{"compound": "BiSbSe3", "space_group": "R3m", "method": "SevenNet-l3i5+D3(BJ) (machine-learned potential)", "frequency of the lowest Γ-point optical mode (negative values denote imaginary frequencies) [cm^-1]": 43.76}
{"compound": "ordered Sc0.5In0.5N", "space_group": "Pmmn", "method": "PBEsol", "frequency of the lowest Γ-point optical mode (negative values denote imaginary frequencies) [cm^-1]": 113.2}
{"compound": "FeCoNiAl", "space_group": "P4mm", "method": "EAM (force field)", "frequency of the lowest Γ-point optical mode (negative values denote imaginary frequencies) [cm^-1]": 182.3}
{"compound": "Sn8AuNi", "space_group": "C222", "method": "PBE", "frequency of the lowest Γ-point optical mode (negative values denote imaginary frequencies) [cm^-1]": 39.09}